DFT results

RbNa2Pd3P2 [R-3m], (0001) surface | r2SCAN meta-GGA (remark: on (0001), S next to Na and Rb, H to P) | energy of H2S's fragments side by side in r2SCAN -1.00 eV
Mg5RhPd5Pb [P4/mmm], (001) surface | r2SCAN meta-GGA (remark: on (001), next to Pd) | energy of H2S's fragments side by side in r2SCAN -0.71 eV
hexagonal Co2NiSn3(0001) [No. 191] | r2SCAN meta-GGA (remark: on the Ni3Sn side of (0001), next to Ni) | energy of H2S's fragments side by side in r2SCAN -1.40 eV
tetragonal ZrNi3P3(001) [No. 139] | r2SCAN meta-GGA (remark: on (001), next to P) | energy of H2S's fragments side by side in r2SCAN -1.06 eV
breithauptite (NiSb) [P63/mmc], (20-21) surface | r2SCAN meta-GGA (remark: on (20−21), S next to Ni and Sb, H to Ni) | energy of H2S's fragments side by side in r2SCAN -0.12 eV
tetragonal Mg5Rh2Pt4Tl(110) [No. 123] | r2SCAN meta-GGA (remark: on (110), S next to Mg and Rh, H to Pt) | energy of H2S's fragments side by side in r2SCAN -1.65 eV
NiB [Cmcm], (111) surface | r2SCAN meta-GGA (remark: on (111), next to B and Ni) | energy of H2S's fragments side by side in r2SCAN -1.51 eV
Pt3PbSb2 [Cmcm], (010) surface | r2SCAN meta-GGA (remark: on (010), nearest to Pt and Sb) | energy of H2S's fragments side by side in r2SCAN -0.23 eV